orthorhombic Au2Al (#69)
functional: PBEsol
volume per atom: 16.1 Å³/atom

(100) tetragonal SrMgZnGe2 surface (#119), thickness t = 8.8 Å
functional: SG4
electron work function: 3.25 eV

monoclinic Al3PAs2 (#5)
functional: optPBE-vdW
directionally averaged hole effective mass (harmonic mean): 0.282 mₑ

LaAuInGa2, slab cut parallel to the (100) plane, thickness ≈ 9 Å, indexed as {100} in the underlying tetragonal cell, Tl substituted for the outermost Ga
functional: r²SCAN
density of states N(E) averaged over approximately EF ± 0.2 eV: 0.657 states/eV per atom

Y3AuZn2Ga3 (P-62m)
functional: r²SCAN
mass density: 7.422 g/cc
avg. NN distance rNN: 2.763 angstrom
unit-cell parameter a: 6.999 angstrom
unit-cell edge length c: 4.239 angstrom
average nearest-neighbor distance around Ga (CN = 12): 3.041 angstrom

WMoSe2Te2 (C2/m), sheet, 2 layers
functional: LDA
E_vac − E_VBM: 4.41 eV

(11-20) rhombohedral praseodymium orthoaluminate surface (#167), thickness t = 5.3 Å
functional: r²SCAN
net magnetization: 0.40 μB per atom

tetragonal In2GaAlTe4 (#121), substitutional cadmium on the indium site (Cd_In), 1 in every 8 substituted
functional: HSE06
remark: doubtful: it includes the strain energy of another functional's geometry
substitutional energy: 0.80 eV

(11-20) trigonal TaNbCN surface (#156), thickness t = 4.5 Å
functional: r²SCAN
E_surf: 2.99 J m⁻²

monoclinic NbMoS3Se (#6), two-dimensional structure, 1 ML
functional: LDA
density of states N(E) averaged over approximately EF ± 0.2 eV: 0.607 states/eV per atom

tetragonal TaCuZn2 (#99)
functional: mBEEF
density of states N(E) averaged over approximately EF ± 0.2 eV: 0.391 states/eV per atom
mean Fermi speed: 6.697 10⁵ m/s

tetragonal Sr2SnSb2 (#127)
functional: HSEsol+SOC
theoretical electronic band gap: 0.00 eV

(001) orthorhombic silver(III) fluoride surface (#62), thickness t = 8.4 Å
functional: PBEsol
theoretical electronic band gap: 0.00 eV

tetragonal TiNbCo4Al2 (#115), substitutional zirconium on the niobium site (Zr_Nb), 1 in every 4 substituted
functional: r2SCAN+rVV10
substitutional energy: -0.30 eV

(11-20) hexagonal Mg4Pt2GaGe surface (#187), thickness t = 6.5 Å
functional: PBEsol
E_surf: 1.17 J m⁻²

rhombohedral InGa6N7 (#146), neutral nitrogen interstitial (N_i), 28-site supercell
functional: mBJ
cell spin magnetic moment: 1 μB
maximum atom-resolved spin moment: 0.462 μB

(100) monoclinic Zr2PtGe surface (#11), thickness t = 10.2 Å
functional: HSE06
theoretical electronic band gap: 0.00 eV

rhombohedral CdAlSbSe (#160), substitutional tin on the antimony site (Sn_Sb), 1 in every 16 substituted
functional: PBEsol+D3(BJ)
remark: doubtful
cell spin magnetic moment: 0.003 μB
maximum atom-resolved spin moment: 0.000 μB

monoclinic Co3AlSi5 (#15)
functional: PET-OMat-S (machine-learned potential)
bulk modulus: 140 GPa

trigonal manganese(II) fluorosulfate (#147), two-dimensional structure, N = 3 layers
functional: rVV10
maximum atom-resolved spin moment: 4.363 μB

(110) tetragonal germanium ditelluride surface (#122), thickness t = 20.5 Å
functional: HSEsol+SOC
theoretical lowest direct bandgap: 0.413 eV

rhombohedral Sr4HgPb2 (#166), substitutional scandium on the strontium site (Sc_Sr) (7-fold site), 1 in every 16 substituted
functional: HSE06
maximum atom-resolved spin moment: 0.126 μB

tetragonal In3Ga2Al2As7 (#119), neutral aluminum on the gallium site (Al_Ga), 28 atoms per supercell, pure elements as reference
functional: PET-OMAD-S (machine-learned potential)
defect formation energy: -0.25 eV

(10-10) hexagonal BaCu2In surface (#194), thickness t = 11.7 Å
functional: PBEsol
E_surf: 1.00 J m⁻²